RPBE on r2SCAN geometries run on rearranged form of bare monoclinic HfO2(001), then modified (O replaced by 2 Cl: 2.8 per nm²), recoil ejection of HfCl from the surface, kick along the outward normal to the group HfCl as a whole, which has 3 Hf-O and 1 Hf-Cl bonds to the surface and whose Hf lies 2.27 Å below the highest atom, 1.06 nm² cell at 0 K (remark: not checked against measurements) finished: frozen-geometry removal energy E_rem of neutral HfCl = 16.44 eV
PBEsol on r2SCAN geometries run on initially bare Cu(111), then modified (added O: 13.7 per nm²), recoil ejection of Cu from the surface, kick along the outward normal to the Cu atom, which has 4 Cu-Cu and 2 Cu-O bonds to the surface and lies 0.93 Å below the highest atom, 0.66 nm² cell at 0 K (remark: the same calculation in r2SCAN missed its lab check on differences between elements' cohesive energies; may be of another electronic state than r2SCAN's) finished: energy to remove a neutral Cu atom to infinity without relaxation = 5.02 eV
PBEsol on r2SCAN geometries run on single layer of MoS2, modified by S→F substitution at 2.9 per nm², recoil ejection of Mo from the surface, θ = 0° kick along the outward normal to Mo, anchored by 3 Mo-S and 3 Mo-F bonds, 1.51 Å below the highest atom, 1.40 nm² cell, 0 K (remark: not checked against measurements) finished: energy to remove a neutral Mo atom to infinity without relaxation = 10.66 eV
DFT (r2SCAN) run on Si0.5Ge0.5(100) surface whose Si–Ge dimers bear OH at Si and H at Ge, zigzagging across the row, recoil ejection of Si(OH) from the surface, kick along the outward normal to the group Si(OH) as a whole, which has 2 Si-Ge and 1 Si-Si bonds to the surface and whose Si lies 2.13 Å below the highest atom, 1.22 nm² cell at 0 K (remark: not checked against measurements) finished: frozen-geometry removal energy E_rem of neutral Si(OH) = 5.94 eV
r2SCAN+rVV10 on r2SCAN geometries run on initially bare α-quartz SiO2(0001), closed by siloxane bridges, then modified (added HCl: 7.0 per nm²), recoil ejection of H from the surface, kick along the outward normal to the H atom and not to its ligands, which has 1 H-Cl bond to the surface or its ligands and lies 0.05 Å below the highest atom, 1.44 nm² cell at 0 K (remark: not checked against measurements) finished: energy to remove a neutral H atom to infinity without relaxation = 4.58 eV
r2SCAN+rVV10 on r2SCAN geometries run on initially clean Ru(0001) with 4.0 O atoms added per nm², recoil ejection of Ru from the surface, θ = 0° kick along the outward normal to Ru, anchored by 9 Ru-Ru and 1 Ru-O bonds, 1.13 Å below the highest atom, 0.76 nm² cell, 0 K (remark: the same calculation in r2SCAN missed its lab check on differences between elements' cohesive energies) finished: energy to remove a neutral Ru atom to infinity without relaxation = 9.11 eV
RPBE on r2SCAN geometries run on Ge(100)-(2×1) where each dimer bears one SH on one atom and one H on the other, the SH all on the same side of the row, recoil ejection of H from the surface, outermost H atom with 1 H-S bond to the surface, recoil along the outward surface normal, 1.28 nm² cell, 0 K (remark: the same calculation in r2SCAN missed its lab check on differences between elements' cohesive energies) finished: energy to remove a neutral H atom to infinity without relaxation = 3.48 eV
RPBE on r2SCAN geometries run on F-modified MgO(100) (O → 2 F, 11.4 per nm²), initially bare, recoil ejection of MgF4 from the surface, outward-normal kick to the whole MgF4 group incl. shared ligands, 1 Mg-F and 7 F-Mg bonds to the surface, Mg 0.45 Å below the highest atom, 1.41 nm² cell, 0 K (remark: not checked against measurements; may be of another electronic state than r2SCAN's) finished: frozen-geometry removal energy E_rem of neutral MgF4 = 15.98 eV
RPBE on r2SCAN geometries run on rearranged form of amorphous InGaZnO4 with OH, then modified (OH replaced by Br: 6.9 per nm²), recoil ejection of ZnBr from the surface, kick along the outward normal to the group ZnBr as a whole with ligands that it shared with its neighbours, which has 2 Zn-O, 1 Zn-Br, 1 Br-In and 1 Br-Zn bonds to the surface and whose Zn lies 1.66 Å below the highest atom, 1.16 nm² cell at 0 K (remark: not checked against measurements; a learned potential made the glass) finished: frozen-geometry removal energy E_rem of neutral ZnBr = 4.50 eV
PBEsol on r2SCAN geometries run on initially bare W(110), then modified (added H: 10.6 per nm²), recoil ejection of W from the surface, kick along the outward normal to the W atom, which has 10 W-W and 3 W-H bonds to the surface and lies 1.06 Å below the highest atom, 0.85 nm² cell at 0 K (remark: the same calculation in r2SCAN missed its lab check on differences between elements' cohesive energies; the free atom's calculated spin isn't the real one's) finished: energy to remove a neutral W atom to infinity without relaxation = 11.65 eV
DFT (r2SCAN) run on pristine NiAl(110) after an uptake of 4.3 Cl atoms nm⁻², recoil ejection of Al from the surface, kick along the outward normal to the Al atom, which has 6 Al-Ni, 4 Al-Al and 1 Al-Cl bonds to the surface and lies 1.92 Å below the highest atom, 0.92 nm² cell at 0 K (remark: not checked against measurements) finished: energy to remove a neutral Al atom to infinity without relaxation = 5.84 eV
PBEsol on r2SCAN geometries run on initially clean Mo(110) with 7.2 S atoms added per nm², recoil ejection of MoS from the surface, outward normal recoil on the MoS moiety as a whole, bridging ligands shared with neighbours included, surface coordination 10 Mo-Mo/1 Mo-S/3 S-Mo, Mo 1.72 Å down from the highest atom, 0.84 nm² surface cell, 0 K (remark: the same calculation in r2SCAN missed its lab check on differences between elements' cohesive energies) finished: frozen-geometry removal energy E_rem of neutral MoS = 11.78 eV
DFT (r2SCAN) run on Si(110), with one H on each top Si atom, then modified (added HF: 4.8 per nm²), recoil ejection of F from the surface, kick along the outward normal to the F atom, which has 1 F-Si bond to the surface and is outermost, 1.25 nm² cell at 0 K (remark: this method missed its lab check on differences between elements' cohesive energies) finished: energy to remove a neutral F atom to infinity without relaxation = 6.70 eV
RPBE on r2SCAN geometries run on O-modified TiN(100) (N → 2 O, 1.4 per nm²), initially bare, recoil ejection of TiO from the surface, outward kick normal to the surface on all of TiO including shared ligands, 4 Ti-N and 4 O-Ti bonds to the surface, Ti 2.24 Å below the highest atom, A = 0.71 nm², T = 0 K (remark: not checked against measurements) finished: frozen-geometry removal energy E_rem of neutral TiO = 11.44 eV
r2SCAN+rVV10 on r2SCAN geometries run on initially bare Al(111), then modified (added O: 10.9 per nm²), recoil ejection of O from the surface, kick along the outward normal to the O atom, which has 3 O-Al bonds to the surface and lies 0.02 Å below the highest atom, 0.83 nm² cell at 0 K (remark: the same calculation in r2SCAN missed its lab check on differences between elements' cohesive energies) finished: energy to remove a neutral O atom to infinity without relaxation = 8.53 eV
PBEsol on r2SCAN geometries run on diamond(100)-(2×1), with one H on each dimer atom, recoil ejection of CH from the surface, 1.01 nm² cell, 0 K, initial velocity along the outward normal given to the whole CH unit, which is anchored by 3 C-C bonds and whose C sits 1.01 Å below the top atom (remark: the same calculation in r2SCAN missed its lab check on differences between elements' cohesive energies) finished: frozen-geometry removal energy E_rem of neutral CH = 12.37 eV